DFT results

DFT (PBE) run on AlH6K2Li (space group R-3m) finished: magnetic moment = 0.0 Bohr magnetons per atom
r²SCAN+U run on Cl4K2Mn (space group I212121) finished: average volume per atom = 36 Å³ per atom
r²SCAN+rVV10 run on BrNbO2 (space group Pnma) finished: mass density = 4.91 g cm⁻³, decomposition energy (negative if stable) = -11 meV per atom, E_coh = 5.86 eV atom⁻¹
PBE with spin-orbit coupling in second variation run on MnP-type AsFe (space group Pnma) finished: PBE orbital magnetic moment of the most magnetic atom = 0.052 μB
r2SCAN meta-GGA run on B12ClH12K3 (space group R-3m) finished: magnetic moment = 0.0 Bohr magnetons per atom
r²SCAN+U run on FeO8Re2 (space group P21) finished: E_form = -1.8 eV atom⁻¹
HSE06 hybrid DFT run on Ga3O7V (space group R3m) finished: calculated bandgap energy = 5.0 eV
r2SCAN meta-GGA run on EuNbB4 (space group Cmmm) finished: modulus of rigidity (G) = 150.6 GPa, Young modulus = 354 GPa